amorphous mixed oxide of indium, gallium and zinc in the atomic proportions 1:2:1, O atom (neighbours Ga at 1.85 Å (which has 4 O), Ga at 1.87 Å (4 O), In at 2.14 Å (5 O)), pristine, quenched model 1 by HSE06 ΔSCF on r²SCAN geometries (remark: not checked against measurements; a learned potential made the glass) => O 1s binding energy relative to the average for oxygen in the defect-free film 0.68 eV